{"compound": "polar o-HfO2 co-doped on the cation sublattice with La (6.25%) and Ta (6.25%)", "system": "zero stress, single Hf28La2Ta2O64 SQS cell, homogeneous polarization switching with polar and spacer layers interchanged", "method": "r2SCAN+rVV10", "mean travel of the anions relative to the cations [Å]": 0.566, "effective charge of an anion over its travel [e]": -1.95}
{"compound": "InAl7N8", "space_group": "Cm", "system": "Ta on In's site, an ordered alloy", "method": "r2SCAN with HSE06 band edges", "zero phonon line (hole capture at charge +1) [eV]": 3.47, "relaxation energy (hole capture at charge +1) [eV]": 0.76, "mean phonon energy (hole capture at charge +1) [meV]": 90, "lower bound on the Huang Rhys factor (hole capture at charge +1)": 8.4, "classical barrier to nonradiative capture (hole capture at charge +1) [eV]": 2.44, "emission width at 300 K (hole capture at charge +1) [eV]": 0.63}
{"compound": "scission of CH3CH* into CH2CH* and H* on the (100) face of the δ phase of Ni2Si terminated by Ni (axes b < a < c)", "method": "RPBE//rev-vdW-DF2", "activation barrier from the adsorbed reactant [eV]": 0.42}
{"compound": "isolated Hf adatom on C49-type HfSi2(021) with Si termination", "system": "bulk-truncated surface", "method": "RPBE + transition-state theory with r2SCAN vibrations", "remark": "the same calculation in r2SCAN missed its lab check on pure metals' adatoms; a lower path may exist; another, rearranged cut of this plane is lower; this ideal face wouldn't be stable in equilibrium", "log10 of the defect's own diffusion coefficient in cm²/s at 300 °C (along [100])": -13.6, "log10 of the surface mass-transport diffusivity δD in cm³/s at 100 °C (along [100], stoichiometric crystal)": -52.5, "log10 of the surface mass-transport diffusivity δD in cm³/s at 300 °C (along [100], stoichiometric crystal)": -37.5, "log10 of the surface mass-transport diffusivity δD in cm³/s at 400 °C (along [100], stoichiometric crystal)": -33.4}
{"compound": "Y2Al", "space_group": "Pnma", "system": "r2SCAN structure, axes b < a < c", "method": "DFT-r2SCAN", "mean Fermi velocity [×10⁵ m/s]": 2.82}
{"compound": "thermal ALD of Al3Sc on Al/Sc-terminated Al3Sc(111) from Sc(MeCp)3, then AlCl3, then H2", "system": "doses: 10 Pa for 2 s then 100 Pa for 10 s then 100 Pa for 10 s, with 5 s purges", "method": "a mean-field microkinetic model on RPBE//rev-vdW-DF2 (worse than guessing on published processes)", "remark": "this model missed its lab check; growth from the precursor alone may be false; the precursor already loosens a ligand as it lands; the model has no sink for the precursor's carbon, so any that stays limits growth; saturation is unsure, as dense layers rebuild the surface; no growth of Al3Sc, with solid ScCl3 favoured; that may be false, as this functional puts deposition too far uphill", "net Al growth per cycle (100 °C) [atoms/nm²]": -0.17, "net Sc growth per cycle (100 °C) [atoms/nm²]": -0.056}
{"compound": "dangling O bond (O bonded to only one Hf) near the amorphous HfO2/single-layer WSe2 interface", "system": "1.2 Å into the amorphous HfO2 from interface 1, total charge 0, reaction: O-H + H′2 → O-H′ + HH′", "method": "HSE06+D3(BJ)", "remark": "one path at one site in one model; more than one step, with one saddle converged; not checked against measurements", "forward barrier [eV]": 0.76, "reverse barrier [eV]": 0.76}
{"compound": "hydroxyl-covered (0001) face of alpha-Al2O3 bearing 15.3 bridged OH groups per square nanometre", "system": "C atom (bonded to 2 H, N and C; one of 4 alike) of intact adsorbed Zr(NEtMe)4, adsorption density 0.73 nm⁻²", "method": "PBEsol ΔSCF on r2SCAN+rVV10 geometries", "remark": "not checked against measurements", "core-level C 1s binding-energy shift (relative to C bonded to 2 H, N and C in gaseous Zr(NEtMe)4) [eV]": -1.01}